Calculated properties

* NbSi₂ (niobium disilicide) (P6₂22), P hopping between interstitial positions, kick-out of Si by P, highest saddle point for 3D diffusion, P coordinated by 4 Si and 4 Nb, host Si atoms displaced from their lattice sites: DFT-r2SCAN minimum P-Si distance 2.21 angstrom, minimum P-Nb distance 2.51 angstrom, d(P–V_Si) with the vacancy at the nearest ideal Si site 1.48 angstrom